First-principles data

1. Sr$_2$ZrRuO$_6$ [P4/mmm]: GGA-PBE density 5.693 g/cm3, avg. NN distance r$_{NN}$ 2.174 Å, unit-cell parameter a 4.079 Å, c lattice constant 8.127 Å, ⟨d⟩ from the Ru site to its 6 NNs 2.017 Å
2. CuPt-ordered InGaSb2 [R3m]: GGA-PBE density 5.335 g/cm3, avg. NN distance r$_{NN}$ 2.741 Å
3. MoS [P6$_3$/mmc]: GGA-PBEsol density 7.591 g/cm3, avg. NN distance r$_{NN}$ 2.485 Å, unit-cell parameter a 3.023 Å, c lattice constant 7.075 Å, ⟨d⟩ from the S site to its 6 NNs 2.485 Å
4. Cu$_4$In$_3$AlO$_8$ [P2/m]: GGA-PBEsol density 6.151 g/cm3, avg. NN distance r$_{NN}$ 1.899 Å, unit-cell parameter a 5.562 Å, b-axis lattice constant 3.182 Å, c lattice constant 11.50 Å, lattice parameter β (conventional cell) 90.41 deg
5. MgPbTi$_2$O$_6$ [I4mm]: GGA-PBE density 5.114 g/cm3, avg. NN distance r$_{NN}$ 1.940 Å, unit-cell parameter a 5.369 Å, c lattice constant 9.532 Å, ⟨d⟩ from the Mg site to its 4 NNs 2.021 Å
6. TiSiO4 [I-4]: GGA-PBE density 1.850 g/cm3, avg. NN distance r$_{NN}$ 1.662 Å, unit-cell parameter a 5.621 Å, c lattice constant 7.951 Å, ⟨d⟩ from the Ti site to its 4 NNs 1.810 Å
7. rock-salt LiI: r²SCAN density 4.127 g/cm3, avg. NN distance r$_{NN}$ 2.997 Å, unit-cell parameter a 5.995 Å, ⟨d⟩ from the I site to its 6 NNs 2.997 Å; vs measured: density = 4.08 g/cm³ (cubic), a = 6.04 Å
8. Hg$_2$AsF [R3m], external pressure of 3 GPa: GGA-PBE density 10.00 g/cm3, avg. NN distance r$_{NN}$ 2.538 Å, shortest As nearest-neighbour distance 2.569 Å, distance from As to its farthest first-shell neighbor 2.652 Å, relative volume variation -23.37 %